DFT results

We ran GGA-PBEsol on KCdSbBrCl₅ in P1 (remark: without LO-TO splitting) and found that its highest-frequency Γ mode without LO–TO splitting is 238 1/cm.